DFT results

At the HSE06 level, rhombohedral In5N3As2 in R-3m, #166 shows a calculated electronic band gap of 0.00 eV.

According to HSE06+BSE, monoclinic LuScIn2N4 in P2/m, #10 has a n at 589 nm including e–h interaction of 3.001.